DFT results

| Crystal | Symmetry | System | Functional | Remark | Result |
|---|---|---|---|---|---|
| SiH₂I(ads) on HfSi(210) (Si-term., b < c < a) | - | - | RPBE//rev-vdW-DF2 | the same calculation in rev-vdW-DF2 missed its lab check; some starts fell apart, so it may be short-lived | formation energy taking SiH₄(g), HI(g) and H₂(g) as reference states -1.43 eV |
| interstitial H near the interface of amorphous La2O3 on amorphous SiO2 | - | 5.5 Å into the amorphous La2O3 from interface 1, bonded to 1 La + 1 O at charge +2, bonded to 4 La at charge -1, Fermi level at the VBM of amorphous La2O3, against H2 molecules | HSE | one site in one model; not checked against measurements | E^f (q = +2) -3.61 eV |
| cyclo[C(CH₃)(NCH₃)N(CH₃)Si] species on mixed Ni/Si-terminated NiSi(010) (indexed in the b < a < c cell) | - | - | rev-vdW-DF2 | this method missed its lab check; a bond is so stretched that an adsorbate may be little more than its pieces; some starts fell apart, so it may be short-lived | formation energy with CH₄(g), NH₃(g), SiH₄(g) and H₂(g) as reference species 2.82 eV |
| V_O near the SiO₂/Si(110) interface | - | a-SiO₂, 2.4 Å from interface 1, 2-Si-bonded site, E_F at Si VBM, chemical potential from the O₂ molecule | HSE | one site in one model; not checked against measurements | E^f (q = +1) 7.79 eV; E^f (q = 0) 5.51 eV |
| Rh(100) with adsorbed cyclo-C(CH₃)CH₂CH₂CH₂CH₂ | - | - | RPBE//rev-vdW-DF2 | the same calculation in rev-vdW-DF2 missed its lab check | energy of formation from CH₄(g) and H₂(g) 6.06 eV |
| adsorbed Ni atom on the Si-terminated (111) surface of NiSi₂ carrying 15.6 preadsorbed Si per nm² | - | A = 1.15 nm² | RPBE//rev-vdW-DF2 | the same calculation in rev-vdW-DF2 missed its lab check on clean surfaces | formation energy with solid elemental Ni as reference -0.20 eV; ΔΔE_ads vs. clean surface (positive = weaker binding) 0.20 eV |
| O interstitial in amorphous In-Ga-Zn-O (In:Ga:Zn = 2:3:1) | - | site hosting a peroxo group at defect charge 0, one O neighboring Ga at 2.09 Å and In at 2.26 and 2.42 Å, its partner In at 2.18 and 2.28 Å, Fermi level at the bottom of the conduction band, with respect to 1/2 O₂ | HISS | a learned potential made the glass; not checked against measurements, and a related check on crystals missed; one site in one model | defect formation energy E^f[X^q] for q = 0 0.90 eV |
| atomic Al adsorbed on Al-terminated Al3Ta(110) precovered with 17.2 Al per nm² | - | A = 1.4 nm² | optB88-vdW//rev-vdW-DF2 | the same calculation in rev-vdW-DF2 missed its lab check on clean surfaces | formation energy with solid elemental Al as reference 0.39 eV; ΔΔE_ads vs. clean surface (positive = weaker binding) 0.17 eV |
| Cp adsorbed on Al-terminated NiAl(100) | - | - | r2SCAN+rVV10//rev-vdW-DF2 | the same calculation in rev-vdW-DF2 missed its lab check | energy of formation from CH₄(g) and H₂(g) 4.34 eV |
| adsorbed Ta(NH)I₃ species on the N-terminated (101̄1) facet of ε-phase TaN | - | - | rev-vdW-DF2 | this method missed its lab check; a pose with a barely broken bond is lower; some starts fell apart, so it may be short-lived | energy of formation from Ta(s), HI(g), NH₃(g) and H₂(g) -6.63 eV |
| IrAl | Pm3̄m, #221 | neutral Ir-site vacancy | r²SCAN | not checked against measurements; the ideal crystal is unstable in this method | formation energy relative to bulk Ir 0.61 eV |
| Si on Hf's site near the interface of monoclinic HfO2(001) on amorphous SiO2 | - | 1.3 Å into the monoclinic HfO2 from interface 1, at a site bonded to 7 O, Fermi level at the VBM of monoclinic HfO2, against Si and hcp Hf | r²SCAN | one site in one model; not checked against measurements | E^f (q = +2) 2.39 eV; E^f (q = +1) 2.75 eV; E^f (q = 0) 3.14 eV; E^f (q = -1) 7.75 eV; E^f (q = -2) 11.83 eV |
| NH₂NH on acac-precovered Ru(101̄5) (1.8 acac/nm²) | - | 1.69 nm² cell, acac: acetylacetonate | rev-vdW-DF2 | this method missed its lab check on clean surfaces | energy of formation from NH₃(g) and H₂(g) -0.19 eV |
| CH₃CH₂CCHCHCHCH/CoSi₂(110) with mixed Co/Si termination | - | - | RPBE//rev-vdW-DF2 | the same calculation in rev-vdW-DF2 missed its lab check | energy of formation from CH₄(g) and H₂(g) 8.49 eV |
| N_O in amorphous Ga-Zn oxide (Ga:Zn = 1:2) | - | site mean, E_F set to the CBM, μ values = ½E(N₂) and ½E(O₂) | HSE06 (relaxed in HSE06) | a learned potential made the glass; not checked against measurements, and a related check on crystals missed | defect formation energy E^f[X^q] for q = +1 5.98 eV; defect formation energy E^f[X^q] for q = 0 4.58 eV; defect formation energy E^f[X^q] for q = -1 3.44 eV |
| O vacancy near the interface of HfO2/SiO2 on Si(001) (model 2) | - | 3.1 Å into the amorphous HfO2 from interface 3, the second interface of SiO2 with HfO2, at a site bonded to 3 Hf, Fermi level at the VBM of Si, against O2 molecules | r²SCAN | one site in one model; a nearby site is lower; a lower state of another sort isn't counted; includes a wider rearrangement of the stack; not converged with the cell's size; a lower structure may be missing; not checked against measurements | E^f (q = +2) 4.70 eV |
| In_Al defect near the interface between amorphous Al₂O₃ and the amorphous In₃GaZn₂O₈ beneath it | - | 5.3 Å into the amorphous Al2O3 from interface 1, at a site bonded to 5 O, Fermi level at the VBM of amorphous In3GaZn2O8, against tetragonal In and fcc Al | r²SCAN | one site in one model; not checked against measurements | E^f (q = 0) 4.57 eV |
| oxygen vacancy (V_O) close to the interface between amorphous La₂O₃ and amorphous HfO₂ | - | d = 0.5 Å from interface 1 into a-La₂O₃, first shell 1 Hf / 3 La, E_F = E_V (a-La₂O₃), μ ref. O₂ molecule | HISS | one site in one model; not checked against measurements | E^f (q = +1) 2.52 eV; E^f (q = 0) 6.72 eV; E^f (q = -1) 11.60 eV; E^f (q = -2) 16.76 eV |
| SiCl adsorbed on Si-terminated tetragonal WSi2(112) precovered with 14.5 O per nm² | - | 1.24 nm² cell | r2SCAN+rVV10//rev-vdW-DF2 | the same calculation in rev-vdW-DF2 missed its lab check on clean surfaces; the surface itself rearranges; the layer rearranges into a higher form than its reference, and a lower one may exist; the layer has a lower arrangement that the search missed; may include a further rebuilding of the surface | formation energy taking SiH₄(g), HCl(g) and H₂(g) as reference states -0.72 eV; ΔΔE_ads vs. clean surface (positive = weaker binding) 0.44 eV |
| vacant O site near the amorphous SiO₂/monolayer MoS₂ interface | - | SiO₂ (amorphous), 6.5 Å in from interface 2, site with silicon coordination 2, μ_e at the valence band top of MoS₂ (monolayer), energy referred to O₂ molecules | HISS | one site in one model; includes a wider rearrangement of the stack; not checked against measurements | E^f (q = +2) 6.74 eV |
| Al vacancy near the SiO₂/polar-Al₀.₂₅Ga₀.₇₅N interfaces | - | 3.1 Å into the Al0.25Ga0.75N from interface 1, the metal face, (0001), of Al0.25Ga0.75N against SiO2, at a site bonded to 4 N, Fermi level at the VBM of Al0.25Ga0.75N, against fcc Al | HSE | one site in one model; includes a wider rearrangement of the stack; not converged with the cell's size; a hybrid's energy for a metal is a doubtful reference; not checked against measurements | E^f (q = -3) 14.33 eV |
| Al(Me-amd) adsorbed on Al/Cu-terminated η2-CuAl(001) (axes b < c < a) | - | Me-amd: N,N'-dimethylacetamidinate | optB88-vdW//rev-vdW-DF2 | the same calculation in rev-vdW-DF2 missed its lab check | energy of formation from Al(s), CH₄(g), NH₃(g) and H₂(g) 2.30 eV |
| extra oxygen atom in an interstitial position near the SiO₂/SiC(112̄0) boundary (4H polytype) | - | 7.4 Å into the 4H-SiC from interface 2, bonded to 1 C + 2 Si at charge +2, bonded to 4 Si at charge -2, Fermi level at the VBM of 4H-SiC, against O2 molecules | r²SCAN | one site in one model; not checked against measurements | E^f (q = +1) 0.99 eV; E^f (q = 0) 0.96 eV; E^f (q = -1) 3.98 eV |
| IrO(MeCp) adsorbed on Ir(100) | - | - | optB88-vdW//rev-vdW-DF2 | the same calculation in rev-vdW-DF2 missed its lab check; an adsorbate's ring lies on the surface, and has nearly left its metal | energy of formation from Ir(s), CH₄(g), H₂O(g) and H₂(g) 4.87 eV |
| Ti(CH3)Cp2 adsorbed on Si/Ti-terminated C54-TiSi2(131) (axes a < b < c) | - | - | r2SCAN+rVV10//rev-vdW-DF2 | the same calculation in rev-vdW-DF2 missed its lab check; an adsorbate's ring lies on the surface, and has nearly left its metal | formation energy referenced to solid Ti and gas-phase CH₄ and H₂ 9.48 eV |
| SiH2CH3 adsorbed on Ru/Si-terminated CsCl-type RuSi(110) precovered with 6.2 CO per nm² | - | A = 0.97 nm² | rev-vdW-DF2 | this method missed its lab check on clean surfaces | formation energy taking CH₄(g), SiH₄(g) and H₂(g) as reference states -0.90 eV; ΔΔE_ads vs. clean surface (positive = weaker binding) 0.26 eV |
| Ga substituting for Si near the Si₃N₄/GaN interfaces on both polar faces | - | 4.0 Å into the amorphous Si3N4 from interface 1, the Ga face, (0001), of GaN against Si3N4, at a site bonded to 4 N, Fermi level at the VBM of GaN, against α-Ga and Si | r²SCAN | one site in one model; its rebonding leaves an atom further out short of a bond; not checked against measurements | E^f (q = +1) 3.58 eV |
| N_O in amorphous Ga-Zn oxide (Ga:Zn = 1:1) | - | O position with first-shell Ga at 1.86, 1.87 Å and Zn at 1.93 Å in the undefected host, E_F at the CB minimum, (1/2)N₂ and (1/2)O₂ as energy references | DD-PBE0 | a learned potential made the glass; not checked against measurements, and a related check on crystals missed; a single hole may be bound too weakly; one site in one model | defect formation energy E^f[X^q] for q = 0 4.60 eV |
| adsorbed OH on Mo(321) with preadsorbed (CH₃)₃CN at 3.0 per nm² | - | A = 1.67 nm² | RPBE//rev-vdW-DF2 | the same calculation in rev-vdW-DF2 missed its lab check on clean surfaces; the layer has a lower arrangement that the search missed; the search may have missed a lower arrangement of the layer | energy of formation from H₂O(g) and H₂(g) -1.12 eV |
| O-site vacancy in 5:1 In:Ta amorphous oxide (cation atomic ratio) | - | site-averaged, E_F at the CBM, relative to ½O₂ | HSE06 (relaxed in HSE06) | a learned potential made the glass; not checked against measurements; single trapped electrons weren't searched, and may be lower in hybrids | defect formation energy E^f[X^q] for q = +2 2.63 eV |
| oxygen vacancy (V_O) close to the interface between amorphous ZrO₂ and amorphous SiO₂ | - | 4.7 Å into the amorphous ZrO₂ from interface 2, site bonded to 2 Zr, E_F at the VBM of amorphous ZrO₂, vs. O₂ molecules | HISS | one site in one model; not checked against measurements | E^f (q = +1) 1.84 eV; E^f (q = 0) 6.76 eV |
| Sn_Ga defect near the interface between amorphous Al₂O₃ and the amorphous InGa₃Zn₂O₈ beneath it | - | 0.7 Å into the amorphous InGa3Zn2O8 from interface 1, at a site bonded to 4 O, Fermi level at the VBM of amorphous InGa3Zn2O8, against grey Sn and α-Ga | HISS | one site in one model; a hybrid's energy for a metal is a doubtful reference; not checked against measurements | E^f (q = +1) -1.80 eV; E^f (q = 0) 2.23 eV |